Simulation summary

Q: What does r2SCAN+D3(BJ) give for a (100)-oriented orthorhombic Cs$_2$SnBrI$_3$ surface [Immm, no. 71] (slab thickness = 11.5 Å)?
A: The ionization potential is 4.64 eV.

Q: What does GGA-PBEsol give for the (010) surface of Mg2Cd3S2Se3 [Cm] (8.4 Å film)?
A: The ionization potential is 6.06 eV.

Task: estimate the HSE result for a (100)-oriented orthorhombic Ca$_2$PtO$_4$ surface [Pbam, no. 55] (slab thickness = 5.7 Å).
Answer: ionization potential 4.88 eV

Q: What does HISS+SOC give for a (001)-oriented orthorhombic PbVO$_3$Cl surface [Pnma, no. 62] (slab thickness = 3.6 Å)?
A: The ionization potential is 8.26 eV.

Task: estimate the r2SCAN+D4 result for the (0001) surface of Bi2S3 [R-3c] (9.3 Å film).
Answer: ionization potential 4.89 eV

Q: What does GAM give for a (010)-oriented monoclinic Ba$_4$GeBr$_4$ surface [C2/m, no. 12] (slab thickness = 9.5 Å)?
A: The ionization potential is 2.55 eV.

Task: estimate the HISS+SOC result for a (010)-oriented monoclinic Sr$_2$ZnPBi surface [P2$_1$/m, no. 11] (slab thickness = 4.5 Å).
Answer: ionization potential 4.29 eV

Task: estimate the r²SCAN result for a (0 1 0) slab of Ge3SSeTe [Cm] (9.9 Å film).
Answer: ionization potential 4.83 eV

Q: What does GGA-PBEsol give for a (11$\bar{2}$0)-oriented trigonal Cd$_2$HgS$_3$ surface [P3m1, no. 156] (slab thickness = 8.3 Å)?
A: The ionization potential is 5.83 eV.

Q: What does r²SCAN give for a (010)-oriented triclinic BaAgF$_5$ surface [P$\bar{1}$, no. 2] (slab thickness = 13.5 Å)?
A: The ionization potential is 8.29 eV.

Q: What does GGA-PBEsol give for a (100)-oriented tetragonal RbCaCl$_3$ surface [I4/mcm, no. 140] (slab thickness = 14.7 Å)?
A: The ionization potential is 7.07 eV.

Q: What does GGA-PBEsol give for a (100)-oriented tetragonal CsGdTe$_4$ surface [P4/nbm, no. 125] (slab thickness = 13.5 Å)?
A: The ionization potential is 4.36 eV.